rev-vdW-DF2 run on boron nitride (P-6m2), starting from the P-6m2 structure finished: elastic stiffness coefficient c33 = 36.54 GPa, elastic stiffness coefficient c44 = 6.22 GPa, Poisson's ratio (Voigt–Reuss–Hill average) = 0.220 [observed: BN (cubic, F-43m): Poisson's ratio = 0.12 (polycrystal, 298 K)]
GGA-PBE run on Ta4WZrC6 (P3m1) finished: mass density = 13.07 g cm⁻³, mean nearest-neighbour (NN) spacing = 2.231 angstrom, length of lattice vector a = 3.176 angstrom, unit cell dimension c = 15.57 angstrom, mean distance d_avg of the 6 nearest atoms from the Zr site = 2.321 angstrom